Al2MgO4 spinel [Fd-3m, #227], substitutional Ru on the Mg site (Ru_Mg); r²SCAN (remark: the spin is unsure); Ru local moment for q = -2 (PAW sphere): 1.77 μ_B